Calculated properties

ErNiCu (space group Imma) / r2SCAN (remark: 4f moments left out) / total magnetic moment per atom: 0.00 μB per atom
ErFe3Ge2 (space group P6/mmm) / r2SCAN (remark: 4f moments left out) / total magnetic moment per atom: 0.00 μB per atom
BaThN$_2$ (space group P6$_3$/mmc, hexagonal) / r2SCAN / total magnetic moment per atom: 0.00 μB per atom
YMg$_3$Ru (space group Pnma, orthorhombic) / r2SCAN / total magnetic moment per atom: 0.00 μB per atom
Hf$_2$PSe$_2$ (space group R$\bar{3}$m, rhombohedral) / r²SCAN+D4 / total magnetic moment per atom: 0.00 μB per atom
LaCu$_3$Se$_3$ (space group P$\bar{3}$1m, trigonal) / r2SCAN / total magnetic moment per atom: 0.00 μB per atom
NaPrF$_4$ (space group P1, triclinic) / r²SCAN+rVV10 (remark: 4f moments left out) / total magnetic moment per atom: 0.00 μB per atom
Th$_2$In (space group I4/mcm, tetragonal) / r²SCAN+rVV10 / total magnetic moment per atom: 0.00 μB per atom
Na6MgTi3Si2O8(PO4)4 (space group P1) / r2SCAN / total magnetic moment per atom: 0.00 μB per atom
Ca$_6$PbO$_8$ (space group Fm$\bar{3}$m, cubic) / r2SCAN / total magnetic moment per atom: 0.00 μB per atom
Ca2Zr3O8 (space group C2/m) / HSE06 / total magnetic moment per atom: 0.00 μB per atom
RbCuTe$_3$ (space group P2$_1$/c, monoclinic) / r2SCAN / total magnetic moment per atom: 0.00 μB per atom
Hf$_3$In$_2$N$_2$ (space group R$\bar{3}$m, rhombohedral) / r2SCAN / total magnetic moment per atom: 0.00 μB per atom
Y$_6$GaS$_4$ (space group Cmcm, orthorhombic) / PBEsol / total magnetic moment per atom: 0.00 μB per atom
Rb$_2$K$_2$OCl$_2$ (space group I4/mmm, tetragonal) / r²SCAN+rVV10 / total magnetic moment per atom: 0.00 μB per atom
SrGaGeH (space group P3m1, trigonal) / r²SCAN+rVV10 / total magnetic moment per atom: 0.00 μB per atom
Pd$_4$Cu$_3$Sb (space group Pmma, orthorhombic) / r²SCAN+rVV10 / total magnetic moment per atom: 0.00 μB per atom
Pr$_2$NiIr$_3$ (space group R$\bar{3}$m, rhombohedral) / r2SCAN (remark: 4f moments left out) / total magnetic moment per atom: 0.00 μB per atom
La2NiSb2 (space group P63/mmc) / r2SCAN / total magnetic moment per atom: 0.00 μB per atom
CsSr$_2$Nb$_3$O$_{10}$ (space group P4/mmm, tetragonal) / r2SCAN / total magnetic moment per atom: 0.00 μB per atom
Pt$_7$Sn(SO$_4$)$_8$ (space group P$\bar{1}$, triclinic) / HSE06 / total magnetic moment per atom: 0.00 μB per atom
LaYO2(O2) (space group P21/m) / r2SCAN / total magnetic moment per atom: 0.00 μB per atom
Tl24CaHg7Br40 (space group I-4m2) / HSEsol / total magnetic moment per atom: 0.00 μB per atom
Li$_2$SrZn (space group R3m, rhombohedral) / rev-vdW-DF2 / total magnetic moment per atom: 0.00 μB per atom